DFT results

HSE06 on r2SCAN geometries run on a-GaZnO (Ga:Zn = 1:1), O atom (bonded to 1 Ga and 2 Zn; 3.58 Å from the defect) at an O vacancy (charge +2; the missing O was bonded to 2 Ga and 2 Zn; nearest metals Ga at 1.9 Å, Zn at 2.2 Å, Zn at 2.3 Å, Ga at 3.3 Å and Zn at 3.6 Å) (remark: such values missed their lab check; a learned potential made the glass; includes a lasting rearrangement of the glass) finished: electric quadrupole coupling constant C_Q of the O-17 nucleus = 4.76 MHz
HSE06 on r2SCAN geometries run on a-InZnO (In:Zn = 5:1), O atom (bonded to 3 In and 1 Zn; 3.49 Å from the defect) at interstitial H (charge -1; as H on metal; nearest metals In at 1.8 Å, In at 1.9 Å, In at 3.0 Å, In at 3.5 Å and Zn at 3.6 Å) (remark: such values missed their lab check; a learned potential made the glass; usually not the lowest form at this charge) finished: electric quadrupole coupling constant C_Q of the O-17 nucleus = 2.73 MHz
r2SCAN with semicore states run on amorphous In-Ga oxide (In:Ga = 2:1), O atom (bonded to 3 In and 1 Ga at 1.98 to 2.19 Å), defect-free, quenched sample 5 (remark: such values missed their lab check; a learned potential made the glass) finished: electric quadrupole coupling constant C_Q of the O-17 nucleus = -2.14 MHz
r2SCAN run on amorphous InGaZnO4 quenched at 3 K/ps, O atom (bonded to 3 In and 1 Ga; 2.53 Å from the defect) at an O vacancy with one H 2.4 Å away (charge -1; as H on metal; the missing O was bonded to 2 Ga and 1 Zn; the metals nearest to the vacant site are Zn at 1.4 Å, Ga at 1.4 Å, Ga at 2.0 Å, Zn at 3.4 Å and Zn at 3.7 Å) (remark: such values missed their lab check; a learned potential made the glass; it may ionize in a larger cell; metals trap two of the electrons, and in HSE06 such forms are almost never as stable as charge +1) finished: electric quadrupole coupling constant C_Q of the O-17 nucleus = -1.57 MHz, EFG asymmetry parameter η = 0.87